DFT results

According to GGA-PBE, tetragonal AlCoLi3 (P4mm) has a density of 2.27 g/cm³, an energy above competing phases of 100 meV/atom, a cohesive energy of 2.79 eV/atom and a states at Fermi level of 0.53 per eV per atom.

According to r²SCAN, orthorhombic GaLu6Ni2 (Immm) has a density of 10.20 g/cm³, an energy above competing phases of -15 meV/atom, a cohesive energy of 4.63 eV/atom and a states at Fermi level of 0.69 per eV per atom.

According to r²SCAN, anti-Th3P4-type Bi3La4 has a density of 8.05 g/cm³, an energy above competing phases of 23 meV/atom, a cohesive energy of 4.34 eV/atom and a states at Fermi level of 0.59 per eV per atom.

At the r²SCAN level, cubic BeCuP (F-43m) shows a density of 4.55 g/cm³.

According to GGA-PBE, triclinic Ca2Hf5O12 (P1) has a density of 7.98 g/cm³, an energy above competing phases of 22 meV/atom and a cohesive energy of 7.24 eV/atom.

At the r²SCAN+rVV10 level, monoclinic CMnO7U (P2) shows a density of 5.16 g/cm³, an energy above competing phases of 44 meV/atom and a cohesive energy of 6.04 eV/atom.

According to r²SCAN, orthorhombic CoLiNa4S4 (I222) has a density of 2.34 g/cm³, an energy above competing phases of 42 meV/atom and a cohesive energy of 3.34 eV/atom.

At the r²SCAN+U level, tetragonal CrF6K2Na (P4/mmm) shows a density of 3.12 g/cm³ and an energy above competing phases of 172 meV/atom.

According to r²SCAN, Y3Mn3Ga2Ge (P-62m) has a density of 5.81 g/cm³, an energy above competing phases of 48 meV/atom, a cohesive energy of 4.06 eV/atom and a states at Fermi level of 0.42 per eV per atom.

According to GGA-PBE, CsCl-type InLa (Pm-3m) has a density of 6.77 g/cm³, a cohesive energy of 3.79 eV/atom and a states at Fermi level of 0.53 per eV per atom.

At the r²SCAN level, orthorhombic calcium metagermanate perovskite shows a density of 5.15 g/cm³, an energy above competing phases of 65 meV/atom and a cohesive energy of 5.37 eV/atom. Experiment gives it a density of 5.17 g/cm³ (perovskite).

At the r²SCAN+rVV10 level, tetragonal Cl4Cu2Zn (I-4) shows a density of 3.83 g/cm³, an energy above competing phases of 28 meV/atom and a cohesive energy of 3.12 eV/atom.

At the r²SCAN+rVV10 level, defect chalcopyrite cadmium gallium telluride (I-4) shows a density of 5.66 g/cm³, an energy above competing phases of -20 meV/atom and a cohesive energy of 2.93 eV/atom. Experimentally, it has a density of 5.77 g/cm³ (defect chalcopyrite).

At the r²SCAN+rVV10 level, orthorhombic Bi4Se3Te3 (Pmn2_1) shows a density of 7.48 g/cm³, an energy above competing phases of 57 meV/atom and a cohesive energy of 2.89 eV/atom.

At the r²SCAN level, monoclinic As2Au2Rb2Zn (C2/m) shows a density of 5.37 g/cm³ and a cohesive energy of 2.72 eV/atom.

According to r²SCAN+U, triclinic CaCeMoO6 (P-1) (no spin) has a density of 5.30 g/cm³.

At the r²SCAN level, tetragonal In4LaRh4 (I4/mmm) shows a density of 9.55 g/cm³, a cohesive energy of 4.50 eV/atom and a states at Fermi level of 0.48 per eV per atom.

At the r²SCAN level, triclinic AuCu2F8Li (P-1) shows a density of 5.45 g/cm³ and a cohesive energy of 3.51 eV/atom.

At the r²SCAN level, MgMnCo4 (F-43m) shows a density of 6.87 g/cm³, a cohesive energy of 4.01 eV/atom and a states at Fermi level of 0.66 per eV per atom.

According to r²SCAN, Ti3PtN (Pm-3m) has a density of 8.62 g/cm³, a cohesive energy of 6.24 eV/atom and a states at Fermi level of 0.45 per eV per atom.

According to r²SCAN+rVV10, orthorhombic cesium strontium iodide (CsSrI3) (Cmcm) has a density of 4.29 g/cm³ and a cohesive energy of 3.33 eV/atom. When CsSrI3 (Cmcm) is measured, the density is 4.25 g/cm³ (single crystal, Eu-doped).

At the r²SCAN level, tetragonal Co4Ge4V5 (I-42m) shows a density of 7.46 g/cm³, an energy above competing phases of 64 meV/atom, a cohesive energy of 4.73 eV/atom and a states at Fermi level of 0.43 per eV per atom.

According to r²SCAN, triclinic Ca7O18Sb2Zr3 (P1) has a density of 4.65 g/cm³, an energy above competing phases of 1 meV/atom and a cohesive energy of 6.02 eV/atom.

At the r²SCAN level, tetragonal lanthanum tetraboride (LaB4) (P4/mbm) shows a density of 5.39 g/cm³, an energy above competing phases of -28 meV/atom, a cohesive energy of 6.36 eV/atom and a states at Fermi level of 0.11 per eV per atom. In the lab, LaB4 (P4/mbm) shows a density of 5.44 g/cm³ (UB4 type, X-ray density).